[BLYP] MnNbP2 in P-3m1: net magnetic moment μ = 0.48 μB/atom
[r2SCAN+D3(BJ)-ATM] TiVO4 (100) surface in Cmmm, film thickness 12.8 Å: net magnetic moment μ = 0.17 μB/atom
[rVV10] NiGaS2Br2 in Pmm2, two-dimensional structure, layer number N = 1 (remark: doubtful): net magnetic moment μ = 0.02 μB/atom
[WC] Ni3Ga in Pm-3m: net magnetic moment μ = 0.19 μB/atom; vs measured: Ni3Ga (Pm-3m): saturation moment per atom = 0.122 μB (doped with 1 at.% Fe; printed per Fe atom, magnetization)